{"compound": "51R-SiC", "system": "p-type conduction", "method": "r2SCAN + spin-orbit coupling", "Seebeck coefficient at 600 K (doping 1e+18 per cm³) [μV/K]": 691, "Seebeck coefficient at 600 K (doping 1e+19 per cm³) [μV/K]": 493, "Seebeck coefficient at 600 K (doping 1e+20 per cm³) [μV/K]": 297, "Seebeck coefficient at 600 K (doping 1e+21 per cm³) [μV/K]": 124}